Computed values

Ag2NaBr2I in P3m1, No. 156, neutral missing iodine atom (v_I), 24-atom cell, from the pure elements
functional: MACE-MPA-0 (machine-learned potential)
defect formation enthalpy ΔHf: 2.01 eV

Si3C in P-4m2, neutral C vacancy, 32-atom cell, Si-rich
functional: BLYP
remark: doubtful: it includes the strain energy of another functional's geometry
defect formation enthalpy ΔHf: 2.57 eV

alpha-NaFeO2-type potassium bismuth sulfide, neutral missing bismuth atom (v_Bi), 28-atom cell, from the pure elements
functional: LAK
remark: doubtful: it includes the strain energy of another functional's geometry
defect formation enthalpy ΔHf: 4.96 eV

Ga2In2Se3Te in P3m1, No. 156, neutral missing tellurium atom (v_Te), 32-atom cell, from the pure elements
functional: PBE+D3(BJ)
remark: doubtful
defect formation enthalpy ΔHf: 1.06 eV

2H epsilon-gallium selenide, neutral gallium antisite on the selenium site (Ga_Se) (site 1 of 2), 32-atom cell, Ga-rich
functional: MACE-MPA-0+D3(BJ) (machine-learned potential)
defect formation enthalpy ΔHf: 1.50 eV

HfSiSe (hafnium silicon selenide) in P4/nmm, No. 129, neutral interstitial hydrogen atom (H_i), 24-atom cell, from the pure elements
functional: DFT (PBEsol)
remark: doubtful: it includes the strain energy of another functional's geometry
defect formation enthalpy ΔHf: 0.73 eV

CdAl2 in I4/mmm, No. 139, neutral aluminum antisite on the cadmium site (Al_Cd), 27-atom cell, Cd-rich
functional: DFT (PBE)
defect formation enthalpy ΔHf: -0.30 eV

zinc silicate-II, neutral native zinc interstitial (Zn_i), 28-atom cell, from the pure elements
functional: PET-OMat-S (machine-learned potential)
defect formation enthalpy ΔHf: 4.13 eV